DFT results

Formula & Space group & Theory & Result \\
\hline
GaPdSb & F$\bar{4}$3m & r2SCAN & avg. Bader charge (Pd) -0.70 e; avg. Bader charge (Ga) 0.46 e; avg. Bader charge (Sb) 0.23 e \\
BiPd$_3$ & Pmmn & r2SCAN & avg. Bader charge (Pd) -0.21 e; avg. Bader charge (Bi) 0.63 e \\